GGA-PBEsol predicts that YbAu₃B₂ (space group P6/mmm) has a stiffness matrix element C44 of 64.67 GPa, a polycrystalline Poisson's ratio ν (Hill average) of 0.352, a longitudinal acoustic velocity (polycrystalline average) of 3.896 km s⁻¹, a polycrystalline transverse sound velocity of 1.862 km s⁻¹ and an elastic-constant Debye temperature T_D of 252.9 K.

SevenNet-0 (machine-learned potential) gives VMn3Se6 (space group R-3) a stiffness matrix element C44 of 27.43 GPa, a polycrystalline Poisson's ratio ν (Hill average) of 0.253, a longitudinal acoustic velocity (polycrystalline average) of 3.835 km s⁻¹, a polycrystalline transverse sound velocity of 2.205 km s⁻¹ and an elastic-constant Debye temperature T_D of 265.0 K.